When the (110) GaAs surface (6.1-Å-thick slab) is calculated with DFT-PBE, the mean NN distance is 2.488 Å, the vertical distance between the film's topmost and bottommost nuclei is 4.552 Å and the closest atom–atom distance is 2.473 Å. We ran DFT-PBEsol on the (010) ordered Ga0.5Al0.5Sb surface (Cm) (5.5-Å-thick slab) and found that its mean NN distance is 2.837 Å, its vertical distance between the film's topmost and bottommost nuclei is 3.507 Å and its closest atom–atom distance is 2.797 Å. When the (100) surface of Ba3SrBi2 (Immm) (8.0 Å film) is calculated with DFT-PBE, the mean NN distance is 3.600 Å, the vertical distance between the film's topmost and bottommost nuclei is 6.810 Å and the closest atom–atom distance is 3.413 Å. We ran DFT-PBE on the (100) surface of LaFePtSi2 (I-4m2) (6.1 Å film) (remark: doubtful) and found that its mean NN distance is 2.495 Å, its vertical distance between the film's topmost and bottommost nuclei is 4.383 Å and its closest atom–atom distance is 2.279 Å. When the (10-10) CaLiAs surface (P-62m) (12.4-Å-thick slab) is calculated with DFT-PBE, the mean NN distance is 2.780 Å, the vertical distance between the film's topmost and bottommost nuclei is 11.28 Å and the closest atom–atom distance is 2.658 Å. When a 2D sheet of Pt3Se4Te2 (P3m1) (thickness 1 layer) is calculated with PBE+D3(BJ), the mean NN distance is 2.578 Å, the thickness d from the bottommost to the topmost atom is 12.54 Å and the unit cell dimension a is 3.851 Å. We ran r2SCAN+D3(BJ) on a 2D sheet of P-AuBr (4 layers thick) (remark: doubtful) and found that its mean NN distance is 2.474 Å, its thickness d from the bottommost to the topmost atom is 22.68 Å and its average spacing between neighboring layers is 6.234 Å. When a slab model of the (11-20) surface of ordered Sc0.5In0.5N (t ≈ 7 Å, outermost Sc atoms replaced with Y) is calculated with DFT-PBEsol, the mean NN distance is 2.099 Å, the thickness d from the bottommost to the topmost atom is 5.666 Å and the first-neighbor distance from a substitutional site to the film's host atoms is 2.162 Å.